First-principles data

## amorphous-phase InGaZnO4, O atom (bonded to 2 Ga and 1 Zn at 1.93 to 1.97 Å), pristine structure from quench run 4
r2SCAN with semicore states results
remark: such values missed their lab check; a learned potential made the glass
quadrupole coupling C_Q of ¹⁷O: 5.39 MHz